DFT results

Within r2SCAN+rVV10 on rescaled rev-vdW-DF2 geometries, F incorporated interstitially just under the mixed Si–Ti termination of Ti₅Si₃(0001) (F adlayer at 10.4 at./nm² (5 at./cell), most weakly held atom buried at its energetically preferred site 2.15–4.3 Å down, rest of the layer still on the surface) (remark: the same calculation in rev-vdW-DF2 missed its lab check on pure metals; the slab may have a lower magnetic state; reference state: metastable, as a structure with one of the layer's atoms under the surface lies lower) is found to have a ΔE relative to on-surface F of -1.00 eV.